Formula & Symmetry & System & Theory & Remark & Maximum zone-center phonon frequency (no LO-TO splitting) [1/cm] & experimental value \\
\hline
MgCu2Sn2 & C2/m & - & MACE-MPA-0 (machine-learned potential) & without LO-TO splitting & 217 & - \\
4H-Ag & - & +2.4% uniaxial deformation along [11-20], cell otherwise fixed & MACE-MPA-0 (machine-learned potential) & without LO-TO splitting & 139 & - \\
CsCa4As3 & P4/mmm & - & DFT (PBEsol) & without LO-TO splitting & 241 & - \\
SrCu5 & F-43m & - & r2SCAN meta-GGA & without LO-TO splitting & 253 & - \\
CuGaSe2 & P-4m2 & - & DFT (PBEsol) & without LO-TO splitting & 256 & CuGaSe2 (chalcopyrite, I-42d): highest zone-centre phonon = 273 cm⁻¹ (single crystal, E mode, Raman) \\
ordered Ge0.25Si0.75O2 & Pmmm & - & DFT (PBEsol) & without LO-TO splitting & 912 & - \\
ordered Ba0.5Ca0.5NbO3 & Fm-3m & at 7.5 gigapascals & r2SCAN meta-GGA & without LO-TO splitting & 795 & - \\
Y4Au3Li & P4/mmm & +2.4% equibiaxial strain in (001), other strain components zero & HSE06 hybrid DFT & without LO-TO splitting & 308 & - \\